formula & space group & system & theory & remark & computed bandgap energy [eV] \\
\hline
KAg3ZrSe4 & P-43m & - & hybrid DFT (HSE06) & - & 2.1 \\
ZnNaSH & R$\bar{3}$m & constrained to the NaZnSeH lattice & DSH & - & 4.4 \\
ordered AlAs$_{0.2}$Sb$_{0.8}$ & R3m & under 1.5 GPa & hybrid DFT (HSE06) & - & 1.1 \\
RuNiZr$_{4}$ & I422 & - & hybrid DFT (HSE06) & - & 0.0 \\
ordered Cd$_{0.75}$Zn$_{0.25}$Se & R3m & under 1 GPa & DFT (r2SCAN) & - & 1.1 \\
ordered HgSi$_{0.25}$Ge$_{0.75}$Te & P3m1 & - & r2SCAN+SOC & - & 0.0 \\
VMoN$_{2}$ & P$\bar{6}$ & - & DFT (r2SCAN) & - & 0.0 \\
Ga$_{2}$CuPd$_{3}$ & P4/mmm & - & PBEsol+SOC & - & 0.0 \\
CdLiKTe$_{2}$ & I$\bar{4}$m2 & constrained to the KLiMgTe$_{2}$ lattice & hybrid DFT (HSE06) & - & 2.2 \\
Al$_{2}$B$_{3}$N$_{5}$ & I$\bar{4}$m2 & under 2 GPa & WC & - & 2.4 \\
PtNiCo$_{4}$Fe$_{6}$ & C2/m & - & DFT (r2SCAN) & doubtful: it relaxed to a cell whose proportions differ from the given one's by over 8% & 0.0 \\
AlBN$_{2}$ & P3m1 & (0001) in-plane biaxial strain of +1% & HSEsol & - & 5.6 \\
TaZrCN & Pmm2 & - & hybrid DFT (HSE06) & - & 0.0 \\
GaRuSr$_{2}$N & P4/mmm & - & WC & - & 0.0 \\
Ba2Sr2AsSe2I & P2/m & - & rev-vdW-DF2 & - & 0.6 \\
Cu2SnS3 & Imm2 & at 6 GPa & LDA+SOC & - & 0.0 \\